BaLaBiCl8 (C2), +2% uniaxial strain along [010], other dimensions held
functional: GGA-PBEsol
remark: doubtful
conduction-band effective mass: 1.10 m_e

Ba3CdV2O9 (P-3m1)
functional: GGA-PBE
conduction-band effective mass: 1.61 m_e